Simulation summary

| Formula | Case | Functional | Remark | Mean length of the C-W bonds to the surface [Å] | Mean length of the O-W bonds to the surface [Å] | Mean length of the Si-W bonds to the surface [Å] | Mean Bader charge of a molecule's largest adsorbed fragment [e] | Change in the cell's dipole moment from the uninhibited surface (positive if its positive end points outward) [e Å] |
|---|---|---|---|---|---|---|---|---|
| bare W(110) | full inhibitor layer of methoxytrimethylsilane (bound by SiMe3(OMe) → SiC4H11O* + ½ H2), 1.48 nm² cell, 2.7 molecules per nm² | r²SCAN+rVV10 | a molecule has in effect broken | 2.32 | 2.27 | 2.73 | -0.79 | 1.86 |